r2SCAN+rVV10 gives GaN in the NaCl (B1) structure containing 8.33% iron on the metal sites (fully relaxed, single Ga44Fe4N48 SQS) (remark: an electronic state is unsure) a mean Bader charge of Ga of 1.76 e, a mean Bader charge of Fe of 1.62 e and a mean Bader charge of N of -1.75 e.
LAK on r2SCAN geometries predicts that an O atom (neighbours Zn at 1.90 Å (which has 2 O), Zn at 1.96 Å (4 O), Zn at 2.03 Å (5 O), Zn at 2.08 Å (4 O); 2.83 Å from the defect) at an O vacancy (charge 0; the missing O was bonded to 1 In and 2 Zn; nearest metals Zn at 1.2 Å, In at 1.8 Å, Zn at 2.5 Å, Zn at 3.3 Å and Zn at 3.3 Å) in amorphous In-Ga-Zn-O (In:Ga:Zn = 2:1:3) (remark: such values missed their lab check; a learned potential made the glass) has a quadrupole coupling C_Q of ¹⁷O of 1.54 MHz and a field-gradient asymmetry η of 0.35.
DD-PBE0 on HSE06 geometries predicts that the complex formed by a native O interstitial and Mo at the In position in c-In2O3 (charge 0, spin 1/2, on the In site with 6 O at a mean 2.19 Å, about C1 symmetry, nucleus: Mo with 7 O at 1.80 to 2.38 Å, part of the defect and with the most spin) (remark: not checked against measurements) has a quadrupole coupling eQVzz/h of ⁹⁵Mo of -9.49 MHz.
PBEsol gives the solute Co on the (111) surface of Cu (space group Fm-3m) (unreconstructed, with the B step (close-packed, with a triangular microfacet), on the vicinal (332) surface with terraces 11.7 Å wide, one Co per 7.6 Å of step, with Co in place of a step-edge Cu atom) a magnetic moment of Co of 1.6 μB.
DD-RSH-CAM gives Ag at the Ga position in zinc-blende GaSb (remark: a further charge may be stable) a highest stable charge of 0.00 e and a lowest stable charge of -2 e.
ωB97M-V/C-PCM//B3LYP-D4 gives hydrolytic cleavage of the germanium–oxygen bond of the GeO model compound Ge(OH)-OGeOH by H3O⁺ in aqueous acid (associative attack at 1 molar etchant, with 3 more water molecules included explicitly) (remark: this method missed its lab check; in ωB97M-V/SMD it lies below a neighboring minimum, so is no barrier from that side) a Gibbs energy of the third transition state relative to the separated reactants (Ge-O forms, 25 °C) of 17.1 kJ/mol and a Gibbs energy of the fourth transition state relative to the separated reactants (Ge-O breaks, 25 °C) of 8.8 kJ/mol.
r2SCAN+rVV10 on rescaled rev-vdW-DF2 geometries gives diffusion of F toward the bulk at the Si/Ti-terminated Ti5Si3(0001) surface (2.1 F/nm², most stable site at depth ≤ 2.15 Å → most stable site at 2.15–4.3 Å depth) (remark: not checked against measurements; the slab may have a lower magnetic state; not fully relaxed) an overall barrier (without zero-point energy) of 1.78 eV.
ωB97M-V/SMD//B3LYP-D4 with no outer waters and a literature proton hydration energy predicts that the aqueous equilibrium [Ag(CH2N5)(H2O)] ⇌ [Ag(CH2N5)(OH)]⁻ + H⁺ (ligand, in any protonation state: 5-aminotetrazolate) (remark: this method missed its lab check; the method's mean absolute error on like measurements is 4.1 log units) has a pKa at 25 °C of 9.9 and a standard Gibbs energy of reaction at 25 °C of 56.4 kJ/mol.
RPBE ΔSCF on r2SCAN+rVV10 geometries predicts that an As atom (bonded to 3 H, and to W of the surface) of intact adsorbed AsH3 on uncovered (110) face of tungsten (coverage 0.88 × 10¹⁴ cm⁻²) (remark: not checked against measurements; at best metastable, as a reacted form is lower) has a core-level As 3d5/2 binding-energy shift (relative to As bonded to 3 H in gaseous AsH3, after adding the adsorbate-free surface's work function) of -1.81 eV.
RPBE//rev-vdW-DF2 predicts that the reaction NiCp(NO)(g) + 5/2 [AlH(CH3)2]2(g) → NiAl(s) + AlCp(g) + 3 Al(CH3)3(g) + HCHO(g) + 3 H2(g) + 1/2 N2(g) (remark: this method missed its lab check, putting depositions too far uphill) has an electronic reaction energy of 0.17 eV, a reaction free energy with each gas at 1 bar (200 °C) of -3.48 eV, a reaction free energy with each gas at 1 bar (300 °C) of -4.16 eV and a reaction free energy with each gas at 1 bar (400 °C) of -4.84 eV.
HSE06 predicts that Nb on Zr's site next to a vacancy of O in monoclinic ZrO2 (space group P21/c) (charge -1, spin 1, on the O site with 4 Zr at a mean 2.21 Å, about C1 symmetry, nucleus: O with 3 Zr at 2.05 to 2.15 Å, 3.58 Å from the atom with the most spin) has a principal ¹⁷O hyperfine value (smallest in size) of -1.44 MHz, a principal ¹⁷O hyperfine value (middle in size) of -1.55 MHz, a principal ¹⁷O hyperfine value (largest in size) of -5.52 MHz and a core-polarization part of the isotropic ¹⁷O hyperfine coupling of 1.00 MHz.
TASK on r2SCAN geometries gives 4H-SiC (space group P6₃mc) with 0.781% of the C atoms replaced by Bi (3.8×10²⁰ cm⁻³) (periodic supercell, dopant charge state q = 0, h site next to 4 Si, undoped r2SCAN cell parameters, site point group 3m, SOC not included) (remark: not checked against measurements; another form is close in energy, and other methods may prefer it; its carriers are neither clearly free nor bound) a calculated mean energy of the second-lowest majority-spin impurity band in the gap (above the valence band edge) of 0.53 eV, a calculated bottom of the second-lowest majority-spin impurity band in the gap (above the valence band edge) of 0.36 eV, a calculated top of the second-lowest majority-spin impurity band in the gap (above the valence band edge) of 0.65 eV, a filling of the second-lowest majority-spin impurity band in the gap of 100 %, a share on Bi of the second-lowest majority-spin impurity band in the gap of 27 % and a share on Bi's neighbors of the second-lowest majority-spin impurity band in the gap of 12 %.
DD-r2SCAN gives Zn at the Y position in cubic Y2O3 (Y site, CN = 6 (O), d_avg = 2.28 Å, M = 0 μB (q = -1), 1 μB (q = -2)) (remark: it has rearranged away from the named sites; one charge is never the lowest (negative U); one vibration describes it poorly; from an extrapolated curve; such barriers missed their lab check, and real ones can be far lower) a Marcus capture barrier (electron capture at charge -1) of 0.22 eV.
HSE06 predicts that an interfacial N dangling bond backed by two Si and one Ga, with F added, in Si3N4 on the polar faces of Al0.25Ga0.75N (1.1 Å into a-Si3N4 from interface 1, where Si3N4 meets the metal-polar (0001) face of Al0.25Ga0.75N) (remark: one site in one model; one charge is only metastable; the glass itself may hold the carrier; a lower structure may be missing; the passivant also bonds to other atoms; the carrier is trapped on other atoms nearby; this method missed its lab check) has a transition level above valence band of Al0.25Ga0.75N (+2/+1) of 0.51 eV.
r2SCAN+rVV10 gives the etch step (*O)2SiF2 + Cl(g) → (*O)SiClF2 + *O• (Cl• breaking the Si-O back bond, from the Si side; once the site has reacted with 1 HF) on crystalline SiO2 in the α-cristobalite form, (101) face, with 4.9 F atoms/nm² (periodic surface cell, 1.63 nm² in area) a Bader charge of the reacting O atom at the transition state of -1.08 e, a Bader charge of the reacting Si atom at the transition state of 3.33 e and a Bader charge of the reacting Cl atom at the transition state of -0.70 e.
r2SCAN+rVV10 gives a perovskite (BaZrO3)_8 cell with 1 O missing and Er occupying 2 of the Zr positions (lowest-energy arrangement found, fully relaxed cell, space group Pmm2, pseudocubic a ≤ b ≤ c) (remark: not checked against measurements) a lattice constant a of 4.194 Å, a lattice constant b of 4.221 Å, a lattice constant c of 4.234 Å, a volume per formula unit of 74.96 Å³ and a mean bond angle at the anions that join octahedra of 170.8 degrees.
r²SCAN predicts that an O atom (bonded to 3 In; 2.90 Å from the defect) at an O vacancy holding one H (charge -1; as H on metal; the missing O was bonded to 4 In; nearest metals In at 2.0 Å, In at 2.4 Å, Zn at 2.6 Å, In at 2.8 Å and In at 2.8 Å) in amorphous In-Ga-Zn-O (In:Ga:Zn = 10:1:1) (remark: such values missed their lab check; a learned potential made the glass; it may ionize in a larger cell; metals trap two of the electrons, and in HSE06 such forms are almost never as stable as charge +1; includes a lasting rearrangement of the glass) has a quadrupole coupling C_Q of ¹⁷O of 4.80 MHz and a field-gradient asymmetry η of 0.05.
PBEsol gives polar orthorhombic (Pca21) Hf0.5Zr0.5O2 with Tm on 6.25% of the cation sites and compensating vacancies on 1.56% of the O sites (stress-free, one quasi-random Hf15Zr15Tm2O63 cell, single domain, axis 1 the long one and 3 along the polarization as counted from fluorite) (remark: not checked against measurements) an elastic constant C44 of 81 GPa, an elastic constant C55 of 78 GPa and an elastic constant C66 of 113 GPa.
PBEsol at r2SCAN's lattice predicts that As on B's site next to C on As's site in cubic BAs (space group F-43m) (charge -1, C3v symmetry, local vibrational mode: the 2nd highest of 4, mostly of atoms other than the defect's C, 2-fold degenerate, in a phonon gap) (remark: its lab check passed, but had no case like this; the cell may be too small; may depend on the cell's size and k-points) has a harmonic wavenumber of 571 cm-1.
HSE06 on r2SCAN geometries gives an O atom (bonded to 2 In and 1 Ga; 3.57 Å from the defect) at interstitial H (charge +1; as a hydroxyl; nearest metals In at 2.5 Å, In at 2.5 Å, In at 2.7 Å, Zn at 3.0 Å and In at 3.3 Å) in amorphous In-Ga-Zn-O (In:Ga:Zn = 2:1:2) (remark: such values missed their lab check; a learned potential made the glass) a quadrupole coupling C_Q of ¹⁷O of 5.07 MHz.
PBEsol predicts that the band of the symmetric C-H stretch of CH2 bonded to two C (one mode per cell) at the reacting site after the step Si-H* + Ru(EtCp)(dmpd) → Si-Ru(EtCp)* + Hdmpd (dmpd = 2,4-dimethylpentadienyl) on H–Si(100)(2×1) with one Si–H bond per dimer atom (computational cell 1.2 nm² in area) (remark: the product may have lower forms) has a harmonic wavenumber of 2915 cm-1.
rev-vdW-DF2 with HSE06 band edges predicts that Bi on In's site in wurtzite InN (space group P63mc) (with the pure elements as reservoirs) (remark: an unsure finite-size correction; not checked against measurements) has a formation energy with Fermi level in mid gap of 0.54 eV and a most stable charge with Fermi level in mid gap of 2 e.
PBEsol ΔSCF on r2SCAN+rVV10 geometries gives a surface Ga atom (bonded to 3 As, and to Cl of the adsorbate; 0.6 Å below the adsorbate-free surface's top heavy atom) beside intact adsorbed Cl2 on bare (110) face of GaAs (coverage 0.74 × 10¹⁴ cm⁻²) (remark: its lab check passed, but had no case like this; its calibration, in a metal, may not carry over; at best metastable, as a reacted form is lower) a core-level Ga 2p3/2 binding energy (from the vacuum level of the adsorbate-free surface, calibrated to one measured line) of 1121.90 eV.
HSE06 on r2SCAN geometries predicts that an O atom (bonded to 1 In, 1 Ga and 1 Zn; 3.20 Å from the defect) at an O vacancy holding one H (charge -1; as H on metal; the missing O was bonded to 2 Ga and 1 Zn; nearest metals Ga at 1.5 Å, Ga at 1.6 Å, Zn at 2.0 Å, Ga at 3.5 Å and Zn at 3.5 Å) in amorphous In-Ga-Zn-O (In:Ga:Zn = 1:3:2) (remark: such values missed their lab check; a learned potential made the glass; metals trap two of the electrons, and in HSE06 such forms are almost never as stable as charge +1) has a quadrupole coupling C_Q of ¹⁷O of 5.69 MHz.